According to LDA on r2SCAN+rVV10 geometries, an unsupported (100) nanosheet comprising 6 cationic layers of orthorhombic Pca21-ZrO$_2$ (polar axis c, 1×2 cell, bare, doped with 1 Ti for Zr per 51 Å² cell, dopants in the middle layers) (remark: not checked against measurements; includes the doped film's leaving its phase) has a dopant solution energy (rutile TiO$_2$ consumed, monoclinic ZrO$_2$ formed) of -0.362 eV per Ti and a size of the change in the vacuum-level discontinuity caused by doping of 0.05 eV.

At the one-shot HSE06 on r2SCAN+rVV10 orbitals and geometries level, a freestanding HfO$_2$ membrane with (101) faces and 6 cation layers, derived from the tetragonal P42/nmc polymorph (indexed on a 3.6 × 3.6 × 5.2 Å cell, bare, doped with 1 Ti for Hf per 45 Å² cell, dopants in the second cation layer) (remark: not checked against measurements; the doped film is only metastable) shows a dopant solution energy (rutile TiO$_2$ consumed, monoclinic HfO$_2$ formed) of 0.108 eV per Ti.

At the one-shot HSE06 on r2SCAN+rVV10 orbitals and geometries level, a free-standing (101) film of 6 cation layers cut from tetragonal (P42/nmc) Hf0.5Zr0.5O2 (indexed on a 3.6 × 3.6 × 5.2 Å cell, Hf and Zr in alternate planes, bare, doped with 1 Ti for Hf per 45 Å² cell, dopants in the second cation layer) (remark: not checked against measurements) shows a dopant solution energy (rutile TiO$_2$ consumed, monoclinic HfO$_2$ formed) of 0.075 eV per Ti.